Calculated properties

B2 Ca1 Pt3 (P6/mmm, No. 191) was studied in PBEsol, where its formation energy equals -0.6 eV per atom.

Fe1 La3 Sb1 (P4mm, No. 99) was studied in optB88-vdW, where its formation energy equals -0.5 eV per atom.